Computed values

Within LAK on r2SCAN geometries, an O atom (bonded to 1 In, 1 Ga and 1 Zn; 3.14 Å from the defect) at an O vacancy (charge 0; the missing O was bonded to 2 In and 1 Ga; nearest metals In at 1.3 Å, In at 1.8 Å, Ga at 2.9 Å, Zn at 3.3 Å and Zn at 3.5 Å) in amorphous In-Ga-Zn oxide (In:Ga:Zn = 1:3:2) (remark: such values missed their lab check; a learned potential made the glass) is found to have a ¹⁷O NMR quadrupolar coupling parameter C_Q of -4.23 MHz.
Within DLPNO-CCSD(T)/CBS//B3LYP-D4 plus ωB97M-V/SMD solvation, Si-H scission by F⁻ (aq., SiH(SiH3)F-H cluster for Si) (3 extra explicit H2O, [etchant] = 1 M, associative pathway) (remark: this method missed its lab check) is found to have a ΔG of the reactant complex vs. separated reactants (25 °C) of 29.3 kJ mol⁻¹, a Gibbs free energy change for forming the intermediate adduct from the separated reactants at 25 °C of 7.5 kJ mol⁻¹, a relative Gibbs energy of TS2 (Si-H cleavage and H transfer, 25 °C, separated reactants = 0) of 98.9 kJ mol⁻¹ and a Gibbs free energy of the product complex relative to the separated reactants at 25 °C of -73.6 kJ mol⁻¹.
Within LDA on r2SCAN+rVV10 geometries, a free-standing fluorite-type CeO2 (Fm-3m) nanosheet with (100) faces and 6 cation layers (each surface carrying 1 added HCl per 29 Å²) (remark: not checked against measurements; sensitive to the arrangement of H) is found to have an abs. face-to-face vacuum-level offset of 0.00 eV.
Within RPBE//r2SCAN+rVV10, the reaction OH* + phenol → OPh* + H2O (surface group's replacement) on α-cristobalite SiO2(101) with 4.9 single silanols per nm² (1.63 nm² cell) (remark: not checked against measurements) is found to have an energy of adsorption of the unreacted species (exothermic taken as negative) of -0.22 eV, an energy of reaction ΔEr (reactants and products both separated) of 0.34 eV, an E(separated products) − E(separated reactants) at the best site found of 0.30 eV, a reaction energy from isolated reactants to adsorbed products (before desorption) of 0.25 eV and a ΔE_des (gaseous product) of 0.09 eV.
A tungsten dopant on a hafnium site adjacent to an oxygen vacancy defect in ordered Hf0.5Zr0.5O2 (Pc, monoclinic) (polar orthorhombic phase, Hf and Zr in alternate (001) planes, charge -1, spin 1/2, on the O site with 1 Hf and 2 Zr at a mean 2.11 Å, about C1 symmetry, nucleus: O with 2 Zr at 2.10 to 2.17 Å, 1 Hf at 2.18 Å and 1 W at 2.28 Å, 2.28 Å from the atom with the most spin) was studied in DD-PBE0 on HSE06 geometries (remark: this charge is never the stable one; the ground state is unsure), where its isotropic ¹⁷O hyperfine constant A_iso equals -2.80 MHz, its axial component of the ¹⁷O hyperfine tensor, (A∥ − A_iso)/2 equals -3.18 MHz, its nuclear quadrupole coupling constant of ¹⁷O equals -2.23 MHz and its integrated spin magnetization in the atom's Voronoi volume equals 0.026 electrons.
interstitial B near the interface of Si4O5N2 on Si(001) (0.5 Å into the amorphous Si4O5N2 from interface 2, bonded to 1 O + 2 Si at charge +1, bonded to 1 N + 1 O + 1 Si at charge -1) was studied in DFT-HSE06 (remark: one site in one model; a metastable level; includes a wider rearrangement of the stack; this method missed its lab check), where its Fermi energy relative to the Si VBM at which charge states 0 and -1 are equally stable equals 0.96 eV, its (0/-1) charge transition level below the CBM of Si equals 0.17 eV, its E(0/-1) − EV, with EV of amorphous Si4O5N2 equals 3.18 eV and its CTL (0/-1) depth below the a-Si4O5N2 CBM equals 2.82 eV.
Within r2SCAN+rVV10, Al/Nb co-doped tetragonal HfO2 (P42/nmc) with 6.25% Al and 6.25% Nb on the cation sites (Hf28Al2Nb2O64 SQS supercell, one configuration, matched to the polar phase's (001) plane at -2% biaxial strain, own lowest-energy orientation) (remark: the tetragonal cell is distorted, and is tetragonal only on average) is found to have a mean interatomic distance from Al to its bonded neighbors of 1.807 Å.
An In atom (bonded to 5 O; 2.57 Å from the defect) at interstitial H (charge -1; as a hydroxyl; nearest metals In at 2.6 Å, In at 2.6 Å, In at 3.0 Å, In at 3.0 Å and Ga at 3.2 Å) in amorphous In-Ga oxide (In:Ga = 3:1) was studied in DFT-r2SCAN (remark: not checked against measurements; a learned potential made the glass; it may ionize in a larger cell; metals trap two of the electrons, and in HSE06 such forms are almost never as stable as charge +1; includes a lasting rearrangement of the glass; without the cell's charged background, about 0.2 eV higher per unit of positive charge; with the core hole its sign may differ), where its initial-state In 1s core-level binding energy shift relative to the In average in the defect-free film equals 0.26 eV and its initial-state indium 1s core-electron binding energy minus that of the same atom without the defect equals 0.13 eV.
Within r2SCAN+rVV10, a C atom (in a molecule with no bond to the surface; bonded to H, 2 C and Ru; one of 8 alike) of intact adsorbed Ru(EtCp)2 on hydroxyl-covered (0001) face of alpha-Al2O3 bearing 15.3 bridged OH groups per square nanometre (surface coverage 0.73 nm⁻²) is found to have a d_C-H of 1.08 Å, a d_C-C of 1.43 Å, a d_C-Ru of 2.19 Å and a vertical distance above the highest heavy atom of the adsorbate-free surface of 3.1 Å.
Within RPBE on rescaled rev-vdW-DF2 geometries, Pd in place of one Ni atom 5.0 Å below the Ni/Si-terminated NiSi(010) surface (axes b < a < c) (remark: the same calculation in rev-vdW-DF2 missed its lab check on pure metals) is found to have a Pd-on-Ni substitutional formation energy E_form with chemical potentials from the elemental solids (Ni ferromagnetic) of 0.21 eV.
the product complex for the gas-phase silylation reaction InF3 + SiHCl3 → In(SiCl3)F2 + HF (multiplicity = 1) was studied in ωB97M-V//ωB97X-D3(BJ) (remark: not checked against measurements), where its relative enthalpy at 298 K (vs. separated reactants) equals -60.5 kJ mol⁻¹.
Within HSE06 on r2SCAN geometries, substitutional Si on the Ga site at the Ga-core 30° Shockley partial in GaSb (gallium antimonide) (F-43m, cubic) (Burgers vector 1/6⟨112⟩, line along ⟨110⟩, glide plane (111), core structure: glide set, with its core atoms paired along the line, one defect per 17.3 Å of line) (remark: not checked against measurements; an electronic state is unsure) is found to have an equilibrium charge state q at the dislocation core for EF = E_VBM + Eg/2 of 1 e and a thermodynamically stable defect charge state in bulk, midgap Fermi level of 1 e.
Within DD-r2SCAN, C on Si's site in beta-Si3N4 (P63/m) (net spin 1 μB at charge -1 and 0 μB at charge -2) (remark: one charge is never the lowest (negative U); such barriers missed their lab check, and real ones can be far lower) is found to have a classical thermal barrier for electron capture from the 1D configuration-coordinate model, starting charge state -1 of 0.04 eV, an electron capture barrier from Marcus theory (initial charge state -1) of 0.00 eV and an Eb (Marcus), hole capture, q = -2 of 1.11 eV.
Within r2SCAN-D4/SMD//B3LYP-D4 with 12 explicit outer waters, the aqueous equilibrium [Pb(C2H5O7P2)(H2O)3]⁻ ⇌ [Pb(C2H4O7P2)(H2O)]²⁻ + 2 H2O + H⁺ (ligand, in any protonation state: 1-hydroxyethane-1,1-diphosphonate) (remark: the same calculation in ωB97M-V/SMD missed its lab check; the method's mean absolute error on like measurements is 2.6 log units) is found to have a pK_a at 25 °C of 1.7.
H2O on Ru(0001) with 6.9 preadsorbed Cl atoms per nm² (slab cell with a surface area of 1.02 nm²) was studied in optB88-vdW//rev-vdW-DF2 (remark: the same calculation in rev-vdW-DF2 missed its lab check on clean surfaces), where its chemisorption or physisorption energy (negative if bound) equals -0.77 eV and its adsorption energy difference from the bare surface (positive if weaker) equals -0.16 eV.
Within PBE0-D3(BJ)/SMD//B3LYP-D4, the aqueous cleavage of the Si-O bond of Si(OH)-O at a corner of the cube Si8O12, whose other corners bear H (a cluster model of SiO2) by HF (3 further explicit waters, etchant at 1 mol/L, associative path) (remark: this method missed its lab check) is found to have a Gibbs free energy barrier at 25 °C (largest rise from the reactants or any preceding minimum) of 64.3 kJ mol⁻¹ and a log₁₀(k_TST/s⁻¹) per bond (25 °C, [etchant] = 1 M) of 1.5.
Within DFT-r2SCAN, an O atom (bonded to 3 Ga at 1.80 to 1.93 Å) in amorphous Ga-Zn oxide (Ga:Zn = 5:1) (defect-free, quenched sample 4) (remark: such values missed their lab check; a learned potential made the glass) is found to have a ¹⁷O NMR quadrupolar coupling parameter C_Q of 6.05 MHz and a η (EFG) of 0.11.
Within r2SCAN+rVV10, CH4 adsorbed on Cu(100) with 0.5 ML Cl in fourfold hollow sites, c(2×2) (adsorbed as the whole molecule, 0.99 per square nanometre) is found to have a slab deformation energy of 0.00 eV, a ΔE_def of the adsorbate of 0.00 eV, a ΔE_int of the deformed adsorbate and slab of -0.13 eV, a non-local van der Waals contribution to the adsorption energy of -0.09 eV, a zero-point energy change upon adsorption (ΔZPE) of 0.02 eV and a highest harmonic vibrational frequency of the adsorbate of 3144 1/cm.
Within transition-state theory on RPBE//r2SCAN+rVV10, the reaction H* + H* → H2(g) (recombinative desorption) at two bonded surface atoms (In-H and P-H) on otherwise clean (110)-oriented InP surface (in-plane supercell area 1.47 nm²) (remark: r2SCAN+rVV10 missed its lab check on barriers; a higher saddle may lie on the way) is found to have a log10(k/s⁻¹) at 400 °C of 2.0, a log10(k/s⁻¹) at 550 °C of 4.0 and a log10(k/s⁻¹) at 700 °C of 5.4.
a shorted capacitor of wurtzite Al0.67Sc0.33N (0001) on W(110) and under Al(111) (8 cation planes thick, ordered alloy with zigzag chains of the rarer cation, bcc W and fcc Al strained to fit the film, abrupt single-domain model, polarized away from the top interface) was studied in r2SCAN+rVV10 (remark: not checked against measurements; an electrode reconstructed), where its normalized out-of-plane polarization P/P_bulk in the middle of the film equals 104 %.
Within ωB97X-D3(BJ), the transition state of the gas-phase ligand exchange Sn(N(CH3)2)4 + BH3 → SnH(N(CH3)2)3 + BH2N(CH3)2 (via the spin-singlet route) is found to have a forming B–N bond length of 1.49 Å and a Mayer bond order of the incipient B···N bond of 0.95.
SiF(CH3)3(a) → Si(CH3)3(a) + F(a) on the Pt(111) facet was studied in rev-vdW-DF2, where its d(Si–F) at the transition state for the bond being cleaved equals 2.03 Å, its imaginary frequency of the transition state (magnitude, rigid slab) equals 151 1/cm, its net charge on the adsorbate at the saddle point (Bader partitioning) equals 0.02 e and its ΔZPE‡ (forward) equals 0.00 eV.
Within ωB97M-V//ωB97X-D3(BJ), the gas-phase dissociative ionization e⁻ + InH2(SMe) → InH2 + SMe⁺ (rearranged) + 2 e⁻ (remark: not checked against measurements) is found to have a minimum energy thermochemically required for the reaction at 0 K of 10.96 eV.
an isolated Al adatom on Au(111) under 3% biaxial compressive strain was studied in RPBE (remark: not checked against measurements), where its adatom migration barrier for hopping in the most favorable direction equals 0.063 eV and its E_exch, barrier for swapping with a top-layer atom equals 0.126 eV.